α-cristobalite SiO$_{2}$(101) surface with 4.9 single silanol groups per nm², C atom (in a molecule with no bond to the surface; bonded to 2 H and 2 C; one of 2 alike) of intact adsorbed BuOH, surface coverage 0.61 nm⁻² / HSE06 ΔSCF on r2SCAN+rVV10 geometries (remark: its lab check passed, but had no case like this) / binding energy E$_{b}$ of the carbon 1s level with respect to the vacuum level of the surface without adsorbates (calibrated to one measured line): 290.29 eV